Q: What does DFT-PBEsol give for the (11-20) surface of In4GaP2As3 (space group R3m) (8.4 Å film)?
A: The ionization energy is 5.06 eV.

Task: estimate the revPBE result for a (0001)-oriented rhombohedral Bi surface (space group R-3m, rhombohedral) (7.8 Å thick film).
Answer: DOS within ~0.2 eV of EF 0.108 states/eV per atom

Task: estimate the DFT-PBE result for a neutral Al-on-As antisite (AlAs) (next to 4 Al) in ordered Ga0.25Al0.75As (space group Amm2, orthorhombic) (supercell size: 32 atoms) (remark: doubtful: the moment doesn't fit the electron count, so bands are partly filled on this k-mesh).
Answer: calculated HOMO-LUMO gap 0.000 eV

Q: What does PBE+D3 give for the (001) surface of Au6Ag (space group C2/m) (12.7 Å film)?
A: The calculated energy band gap is 0.00 eV.

Q: What does DFT-PBE give for a neutral Al vacancy (next to 1 Al and 3 S) in Al2SeS (space group Pmn21) (32-atom cell)?
A: The mean outward relaxation of the nearest neighbours around the defect is 0.143 Å and the largest atomic shift in the host crystal is 0.782 Å.

Task: estimate the SevenNet-l3i5 (machine-learned potential) result for Na3LiNb4O12 (space group R3).
Answer: mean atomic volume 12.3 Å3/atom

Q: What does DFT (r2SCAN) give for a substitutional Sb impurity at the S site (Sb(S)) (next to 3 Re) in VReS4 (space group P-6m2, hexagonal) (Sb doping level: 25%)?
A: The DOS within ~0.4 eV of EF is 0.296 states/eV per atom, the spin polarisation of the electronic states near the Fermi level is -38.08 %, the cell spin magnetic moment is 0.777 Bohr magnetons and the maximum local spin moment is 0.766 Bohr magnetons.

Q: What does DFT (LDA) give for a (100)-oriented TaSiAs surface (space group P4/nmm, tetragonal) (10.4 Å thick film)?
A: The DOS within ~0.2 eV of EF is 0.461 states/eV per atom.

Q: What does DFT-PBEsol give for La3Sc (space group Imm2, orthorhombic)?
A: The DOS within ~0.2 eV of EF is 1.718 states/eV per atom and the mean magnitude of the group velocity on the Fermi surface is 2.159 10⁵ m/s.

Task: estimate the DFT-PBE result for a (10-10)-oriented Pt2B surface (space group P6_3/mmc, hexagonal) (5.1 Å thick film).
Answer: calculated energy band gap 0.00 eV

Q: What does DFT-PBEsol give for a (11-20)-oriented LiIr surface (space group P-6m2, hexagonal) (6.6 Å thick film)?
A: The calculated energy band gap is 0.00 eV.

Task: estimate the PBE+D3(BJ) result for a sheet of PtAsBr (space group P3m1) (4 layers) (remark: doubtful).
Answer: ionization energy 4.15 eV

Q: What does DFT-PBE give for N substituting for O in α-quartz SiO2 (space group P3221) (1 in 18)?
A: The cell spin magnetic moment is 1 Bohr magnetons and the maximum local spin moment is 0.291 Bohr magnetons.

Q: What does DFT-PBEsol give for a substitutional Pt impurity at the Ag site (PtAg) in Ag2O (space group P4_2/nnm, tetragonal) (-0.8% (001) epitaxial strain, dopant fraction 1/16) (remark: doubtful)?
A: The cell spin magnetic moment is 0.416 Bohr magnetons and the maximum local spin moment is 0.207 Bohr magnetons.

Task: estimate the r2SCAN+rVV10 result for a (110)-oriented ordered Na0.5Li0.5AlSe2 surface (space group C222_1, orthorhombic) (13.2 Å thick film) (remark: doubtful: it includes the strain energy of another functional's geometry).
Answer: surface energy γ 0.40 J/m^2

Q: What does DFT (r2SCAN) give for a (11-20)-oriented Mo3CrN4 surface (space group P-6m2, hexagonal) (5.6 Å thick film) (remark: doubtful)?
A: The surface energy γ is 2.39 J/m^2.